Calculated properties

[r2SCAN+rVV10] B2H6 adsorbed on Si(110)-(1×1)-H with monolayer H termination of the top Si atoms, not dissociated, surface concentration 0.80E14 cm-2 (remark: not checked against measurements): adsorption energy (negative if bound) = -0.18 eV
[HSE06] ordered Ge0.25Si0.75 in P-4m2, point defect Ga_Si, ordered alloy, Wyckoff position 2g with 2 Si and 2 Ge neighbors at an average distance of 2.38 Å: distance from the Ga atom to its nearest neighbour, Si (charge 0) = 2.38 Å, displacement of the Ga atom from the lattice site (charge 0) = 0.04 Å
[r2SCAN-D4//ωB97X-D3(BJ)] the gas-phase dissociative ionization e⁻ + OAc → CH3CO⁺ + O + 2 e⁻, parent molecule: the neutral radical of the acetato ligand (remark: not checked against measurements): thermochemical threshold energy at 0 K = 11.78 eV
[rev-vdW-DF2 on r2SCAN+rVV10 geometries] compacted SiO2 glass, reaction Si-O + H2O → Si-OH + H-O of one molecule with one Si-O bond, for one 1.65 Å Si–O bond chosen for its low-energy transition state, attacked Si coordinated by 4 O, leaving O by 2 Si, Si–O–Si angle 123° (remark: barely checked against measurements; the glass is a bond-switching model; probably about 0.2 eV too low, to judge by coupled cluster on molecules): transition-state energy (relative to the free gas and the empty glass) = 0.20 eV, activation barrier (from the molecule's lowest state beside the bond) = 0.49 eV
[RPBE] N2 adsorbed on bare W(110), coverage 0.88 per nm², intact: shortest bond from adsorbate N to surface W = 2.08 Å
[HSE06] V_Ga near the interface of pseudomorphic Al0.5Ga0.5N on GaN(0001), 6.0 Å into the Al0.5Ga0.5N from interface 2, the N face, (000-1), of GaN against Al0.5Ga0.5N, at a site bonded to 4 N, Fermi level at the VBM of GaN, against α-Ga (remark: one site in one model; a nearby site is lower; a lower state of another sort isn't counted; a hybrid's energy for a metal is a doubtful reference; not checked against measurements): formation energy (charge -3) = 12.53 eV
[optB88-vdW//r2SCAN+rVV10] amorphous MoO3 with 4.1 OH per nm² (a model of molybdenum's native oxide), reaction O-H* + Mo(NtBu)2(NMe2)2 → O-Mo(NtBu)2(NMe2)* + HNMe2 (Mo(NtBu)2(NMe2)2 = bis(tert-butylimido)bis(dimethylamido)molybdenum), 1.46 nm² cell (remark: not checked against measurements; one patch of a glass that a learned potential made): reaction energy (from the separated reactants to the adsorbed products) = -2.32 eV, reaction energy (from the separated reactants to the separated products) = -1.54 eV, desorption energy of the gaseous product = 0.78 eV
[rev-vdW-DF2] adsorbate-free α-Al2O3(0001), ordered monolayer of the thiol C11H24OS (R-SH → RS* + H*, R = 11-hydroxyundecyl, H* on a surface anion), packing density 3.41 molecules/nm², 2 per supercell (remark: this kind of calculation missed its lab check; such tilts were far too large): mean tilt of the tails from the surface normal = 54 degrees
[HSE06] interstitial Li inside the layer in free-standing monolayer 2H-MoSe2 (remark: the same atoms are lower as another defect; such values missed their lab check): transition level above valence band (0/-1) = 1.56 eV, transition level below conduction band (0/-1) = 0.42 eV, transition level relative to the vacuum level (0/-1) = -4.17 eV
[DD-r2SCAN] 3C-SiC in F-43m, O_C–V_C complex, lowest-energy configuration for each charge state (remark: not checked against measurements): lowest principal value of the elastic dipole (positive if it expands the crystal) (charge +2, Fermi level at the valence band top) = -21.6 eV, middle principal value of the elastic dipole (positive if it expands the crystal) (charge +2, Fermi level at the valence band top) = -7.8 eV, highest principal value of the elastic dipole (positive if it expands the crystal) (charge +2, Fermi level at the valence band top) = 21.1 eV
[PBEsol] Cu in Fm-3m, In solute atom at the (100) surface, In atom adsorbed at the step, In–In spacing 7.6 Å along it, steps running along [011] between 11.4 Å terraces on non-reconstructed vicinal (9 -1 1): height above the unrelaxed step edge = 0.23 Å, offset from the unrelaxed step edge towards the lower terrace = 2.55 Å, shortest In-Cu distance = 2.65 Å
[r2SCAN] wurtzite-structure AlN containing 25 at.% magnesium and 12.5 at.% tantalum relative to total cations, (0001) film, -3% epitaxial strain, one Al30Mg12Ta6N48 SQS supercell (remark: not checked against measurements): longitudinal sound speed along c at open circuit = 8.53 km/s
[r2SCAN] MgO in Fm-3m, Ni migration by the vacancy mechanism, path: the lowest for long-range travel, on Mg's site, paired with a vacancy of Mg, charge -2 (remark: a rival form or path lies close; the supercell may bias an open shell's anisotropy; not checked against measurements): lowest principal value of the saddle's elastic dipole less the ground state's orientation average (positive if it expands the crystal) = 0.9 eV, middle principal value of the saddle's elastic dipole less the ground state's orientation average (positive if it expands the crystal) = 1.1 eV, highest principal value of the saddle's elastic dipole less the ground state's orientation average (positive if it expands the crystal) = 14.3 eV
[r2SCAN+rVV10//rev-vdW-DF2] the reaction BBB* → B2* + B* on Ir(111) (remark: the same calculation in rev-vdW-DF2 missed its lab check): activation barrier from the adsorbed reactant = 0.68 eV
[HSE06 on r2SCAN geometries] GaN in P63mc, slip by 1/3[-1-123] on (11-22), between atomic planes 1.02 Å apart (remark: not checked against measurements): unstable stacking fault energy (relaxed only along the normal) = 3375 mJ/m²
[optB88-vdW//rev-vdW-DF2] surface reaction HCOOH_ads → HCOO_ads + H_ads on single-crystal Ru(10-11) (remark: the same calculation in rev-vdW-DF2 missed its lab check): activation barrier from the adsorbed reactant = 0.40 eV, energy of the transition state relative to the gas-phase reactant = -0.66 eV